H-terminated Si0.5Ge0.5(100)-(2×1) (one H per dimer atom) after addition of 0.8 HCl per nm², recoil ejection of H from the surface, T = 0 K, cell area A = 1.22 nm², outward recoil ⊥ surface, H bound to 1 surface Ge, height −0.41 Å relative to the topmost atom / r2SCAN meta-GGA (remark: Bader's method divides the host's own bonds unreliably) / mean Bader charge of the Ge bonded to it (before the kick): 0.13 e